Computed values

WO3 (tungsten trioxide) [P2_1/c, No. 14], platinum in an interstitial position by DD-RSH-CAM (remark: a lower state may be missing; spin-orbit coupling matters here, and is left out; less sure for a partly filled d or f shell; the carriers may be the host's own; a charge may not be stable; this method missed its lab check) => ε(5+/4+) − Ev 1.22 eV, Ec − ε(5+/4+) 2.64 eV
romarchite (tin monoxide), carbon in an interstitial position by HSE06 + a hydrogenic model with r2SCAN's band mass (remark: an unsure finite-size correction; a lower state may be missing; this method missed its lab check) => ε(2+/1+) − Ev 0.29 eV, Ec − ε(2+/1+) 0.04 eV, ε(1+/0) − Ev 0.32 eV, Ec − ε(1+/0) 0.01 eV
ZnTe [F-43m], interstitial H, net spin 1 μB at charge 0 and 0 μB at charge -1 by DD-r2SCAN (remark: one charge is never the lowest (negative U)) => ε(0/1-) − Ev 0.75 eV, Ec − ε(0/1-) 1.75 eV
4H-silicon carbide [P6_3mc, No. 186], pair made of a silicon antisite on the carbon site and a magnesium atom occupying a silicon lattice site, on the quasi-cubic site of C and the quasi-cubic site of Si, net spin 1 μB at charge -1 and 0 μB at charge -2 by HISS (remark: the pair isn't bound at some charges; this method missed its lab check) => ε(1-/2-) − Ev 2.72 eV, Ec − ε(1-/2-) 0.96 eV